Calculated properties

Task: estimate the optB88-vdW on rev-vdW-DF2 geometries result for an ordered monolayer of the carboxylic acid C11H5F17O2 (R-COOH → RCOO* + H*, R = 1H,1H,2H,2H-perfluorodecyl, H* on a surface anion) on pristine m-HfO₂(001) (3.79 molecules per nm², 1 per cell) (remark: not checked against measurements; includes a rearrangement of the surface).
Answer: per-molecule reaction energy ΔE_r (from the uncoated surface and gaseous reactant, ΔE_r < 0 favorable) -3.64 eV